Simulation summary

hydroxylated α-Al2O3(0001), with 15.3 bridging OH per nm², reaction O-H* + (O)2WF4* → (O)3WF3* + HF (later ligand exchange; following O-H* + WF6 → O-WF5* + HF and then O-H* + O-WF5* → (O)2WF4* + HF; the grafted W is bonded to two O and one OH of the surface), 1.37 nm² cell / r2SCAN+rVV10 / post-step minus pre-step surface dipole moment per cell (outward positive, any released gas excluded): -0.05 e Å
(0001)-oriented β-Si3N4 covered by NH2 and NH species at respective areal densities of 6.0 and 6.0 per nm², etch step (*N)2(*NH)Si(CH3) + HF(g) + H2O(g) → (*N)2SiF(CH3)···*NH2 + H2O(g) (HF adding across the Si-N back bond (to *NH), with H2O as the proton's relay), 1.50 nm² cell / HSE06-D3(BJ)//r2SCAN+rVV10 with a ωB97M-V cluster correction (remark: r2SCAN+rVV10 missed its lab check on barriers) / E_TS (relative to separated reactants): 0.08 eV / ΔE‡_rev (from an intermediate): 0.46 eV